{"compound": "TaS2", "system": "sheet", "method": "rSCAN", "work function Φ [eV]": 6.09}